Crystal & Symmetry & System & Theory & Remark & Result \\
\hline
alpha-quartz SiO2 & P3221 & C on O's site next to interstitial K, charge 0, spin 1/2, about C1 symmetry, nucleus: O with 2 Si at 1.61 Å, 2.74 Å from the atom with the most spin & r2SCAN on HSE06 geometries & in a test radical the isotropic part was over 25% off the all-electron value & isotropic ¹⁷O hyperfine coupling a -6.23 MHz; axial ¹⁷O hyperfine coupling b (A∥ = a + 2b) -1.78 MHz \\
monoclinic HfO2 & P21/c & Rh on Hf's site, charge +1, spin 1, about C1 symmetry, nucleus: O with 1 Rh at 1.90 Å and 2 Hf at 2.09 to 2.17 Å, 1.9 Å from the atom with the most spin & HSE & - & isotropic ¹⁷O hyperfine coupling a -6.76 MHz; axial ¹⁷O hyperfine coupling b (A∥ = a + 2b) -11.5 MHz; quadrupole coupling eQVzz/h of ¹⁷O -6.54 MHz; field-gradient asymmetry η 0.31; net spin on the atom (in its Voronoi cell) 0.122 electrons; net s spin on the atom (in its PAW sphere) 0.002 electrons \\